Calculated properties

Compound & Space group & Case & Theory & Formation energy from the elements [eV atom⁻¹] & measured \\
\hline
brookite TiO$_{2}$ & Pbca & - & HSE06 & -3.19 & formation enthalpy -941.8 kJ/mol (brookite, 298 K) \\
Ga4Al4SnSb6Te & F-43m & no spin & r2SCAN+rVV10 & -0.20 & - \\
Ba$_{3}$H$_{5}$I & P-6m2 & - & r2SCAN+rVV10 & -0.93 & - \\
Sc$_{3}$GaO$_{6}$ & Ia-3 & - & r2SCAN & -3.37 & - \\
half-Heusler NbCoSb & F-43m & - & r2SCAN & -0.20 & - \\
Ba$_{2}$NiSi$_{3}$ & P-62m & - & r2SCAN & -0.55 & - \\
TaSe$_{2}$ & P6$_{3}$/mmc & - & vdW-DF-cx & -0.82 & - \\
Pd$_{6}$CuTe & Fm-3m & - & r2SCAN & -0.12 & - \\
KAsS$_{2}$ & Cc & - & r2SCAN & -0.77 & - \\
MgV$_{2}$O$_{5}$ & Cmcm & - & r2SCAN+U+rVV10 & -2.61 & - \\
Sc$_{5}$Pd$_{4}$Si$_{6}$ & Immm & - & r2SCAN & -0.99 & - \\
In$_{18}$VMo$_{2}$O$_{36}$ & P1 & - & r2SCAN & -1.86 & - \\
MgMnAlS4 & Imma & - & r2SCAN & -1.23 & - \\
LiLaSb$_{2}$ & P4/nmm & - & r2SCAN & -1.06 & - \\
BaZr$_{63}$ & Im-3m & nonmagnetic calculation & r2SCAN & 0.15 & - \\
LiTa$_{11}$Si$_{24}$ & C2 & - & PBEsol & -0.52 & - \\